DFT results

crystal; space group; system; observed; functional; remark; result
Ruddlesden–Popper Nb2SrLi2O7; Cmcm; O-site F (F_O) (site 1 of 4), 1 in every 14 substituted; -; r²SCAN; -; "theoretical widest gap near the Fermi level 2.275 eV; theoretical gap between filled and empty levels 0.000 eV"
tetragonal WO3; P4/ncc; O-site N (N_O) (next to 1 W), 8.33% N doping; WO3 (P21/c): band gap 2.8 eV (n-type); r²SCANh; doubtful; theoretical widest gap near the Fermi level 0.670 eV
α-quartz GeO2; -; neutral O vacancy (V_O), calculated in a cell of 27 atoms; undoped GeO2 (hexagonal, quartz type, P3121): band gap 6.6 eV; revPBE; -; "theoretical widest gap near the Fermi level 3.224 eV; theoretical gap between filled and empty levels 3.224 eV"
ordered W0.25Mo0.75S1.25Se0.75; Pm; neutral Se vacancy (V_Se) (next to 2 Mo and 1 W), calculated in a cell of 24 atoms; -; HSE06@PBE; -; "theoretical widest gap near the Fermi level 0.842 eV; theoretical gap between filled and empty levels 0.842 eV"
AlInS3; P6_3/mmc; neutral S vacancy (V_S) (4-fold site), calculated in a cell of 30 atoms; -; HSE06@PBE; -; "theoretical widest gap near the Fermi level 1.634 eV; theoretical gap between filled and empty levels 1.634 eV"
LaCsS2; R-3m; La-site Hf (Hf_La), 1 in every 7 substituted; -; r²SCAN; -; "theoretical widest gap near the Fermi level 2.659 eV; theoretical gap between filled and empty levels 0.000 eV"
Cd6TeS3Se2; Cm; neutral Se vacancy (V_Se) (site 1 of 2), calculated in a cell of 36 atoms; -; r²SCAN+D3(BJ)-ATM; -; "theoretical widest gap near the Fermi level 1.396 eV; theoretical gap between filled and empty levels 1.396 eV"
VAlC2; P6_3mc; -; -; LDA; -; "theoretical widest gap near the Fermi level 0.555 eV; theoretical gap between filled and empty levels 0.555 eV"
ordered Sn0.5Ge0.25Si0.25O2; Cmm2; neutral O vacancy (V_O) (site 1 of 4), calculated in a cell of 24 atoms; -; HSE06@PBE; -; "theoretical widest gap near the Fermi level 3.338 eV; theoretical gap between filled and empty levels 3.338 eV"
Cd2Mg2S3Se; Pmm2; Bi substituting for Mg (next to 4 S), 25% Bi; -; HSE06; doubtful; "theoretical widest gap near the Fermi level 0.506 eV; net spin moment of the cell 0.998 μB"
Cd5MgSe5Te; Cm; Cd-site Zn (Zn_Cd) (site 2 of 5), 1 in every 15 substituted; -; HSE06@PBE; -; "theoretical widest gap near the Fermi level 1.474 eV; theoretical gap between filled and empty levels 1.474 eV"
SnGeSTe; R3m; neutral Ge-on-Sn antisite, 28-atom cell; -; HSE06@PBE; -; "theoretical widest gap near the Fermi level 0.679 eV; theoretical gap between filled and empty levels 0.679 eV"